Computed values

* Al$_5$Ru [P$\bar{6}$2m, #189]: r2SCAN plasma frequency 4.15 eV, rms Fermi velocity 4.95 ×10⁵ m/s, resistivity times mean free path 15.6 ×10⁻¹⁶ Ω m², lowest plasma frequency 3.97 eV, highest plasma frequency 4.48 eV, resistivity times mean free path along best axis 12.2 ×10⁻¹⁶ Ω m²
* PtNi$_2$Sc$_8$ [C2/m, #12]: r2SCAN plasma frequency 1.64 eV, rms Fermi velocity 1.75 ×10⁵ m/s, resistivity times mean free path 34.4 ×10⁻¹⁶ Ω m², lowest plasma frequency 1.19 eV, highest plasma frequency 1.98 eV, resistivity times mean free path along best axis 23.9 ×10⁻¹⁶ Ω m²
* Rh$_{13}$Ru$_3$ [Amm2, #38]: r2SCAN plasma frequency 7.13 eV, rms Fermi velocity 4.85 ×10⁵ m/s, resistivity times mean free path 5.07 ×10⁻¹⁶ Ω m², lowest plasma frequency 6.66 eV, highest plasma frequency 7.43 eV, resistivity times mean free path along best axis 4.75 ×10⁻¹⁶ Ω m²
* CuSr$_2$H$_6$ [I4/mmm, #139]: r2SCAN plasma frequency 3.60 eV, rms Fermi velocity 6.74 ×10⁵ m/s, resistivity times mean free path 27.1 ×10⁻¹⁶ Ω m², lowest plasma frequency 1.86 eV, highest plasma frequency 4.21 eV, resistivity times mean free path along best axis 20.7 ×10⁻¹⁶ Ω m²